First-principles data

amorphous Ga-Zn-O with Ga:Zn = 2:1, H on metal at interstitial H (charge -1) by r2SCAN (remark: such values missed their lab check, which had only other elements; a learned potential made the glass; some sites include a lasting rearrangement of the glass; most sites probably have a lower form) → mean abs(C_Q) for ²H over 32 sites 0.070 MHz, smallest absolute ²H quadrupole coupling constant C_Q among 32 sites 0.043 MHz, highest absolute value of C_Q(²H) across 32 sites 0.088 MHz, standard deviation (1σ) of the magnitude of the ²H quadrupolar coupling constant C_Q over 32 sites 0.012 MHz, ²H NQCC magnitude abs(C_Q), averaged over the 10 sites where it is bonded to 1 Ga 0.074 MHz, ²H NQCC magnitude abs(C_Q), averaged over the 5 sites where it is bonded to 2 Ga 0.075 MHz